Computed values

Compound	Case	Functional	Remark	Piezoelectric coefficient e31 [C/m2]	Piezoelectric coefficient e32 [C/m2]	Piezoelectric coefficient e15 [C/m2]	Piezoelectric coefficient e24 [C/m2]
polar orthorhombic (Pca21) HfO2 with Sc on 9.38% of the cation sites and V on 9.38% of the cation sites	stress-free, one quasi-random Hf26Sc3V3O64 cell, single domain, axis 1 the long one and 3 along the polarization as counted from fluorite	DFT (LDA)	not checked against measurements	-1.51	-1.23	-0.79	0.62
nitrogen-doped polar orthorhombic Hf0.5Zr0.5O2 (space group Pca2_1), N on 3.12% of anion sites, compensating V_O on 1.56% of O sites	Hf16Zr16O61N2 SQS (one configuration), (001) film, in-plane strain -2% biaxial, single domain, long axis labelled 1, polarization axis labelled 3 with its sense taken from the fluorite parent	r2SCAN+rVV10	not checked against measurements	-0.63	-1.54	0.01	0.79